Calculations on WMoB<sub>4</sub> (space group P-6m2, No. 187) with MACE-MPA-0 (machine-learned potential) yield an atomic volume of 9.3 Å3/atom.

With GFN1-xTB (tight binding), we obtain for W<sub>2</sub>SSe<sub>3</sub> (space group P3m1, No. 156) an atomic volume of 18.3 Å3/atom.